Computed values

When the recoil ejection of Cl from the surface of HCl-modified H:Si(100)-(2×1) (5.1 added HCl/nm², originally one H per dimer atom) (topmost Cl, bonded to 1 surface Si atom, initial velocity along the outward normal, 1.18 nm² supercell, T = 0 K) is calculated with HSE06 on r2SCAN geometries (remark: the same calculation in r2SCAN missed its lab check on differences between elements' cohesive energies), the energy to remove a neutral Cl atom to infinity without relaxation is 4.44 eV.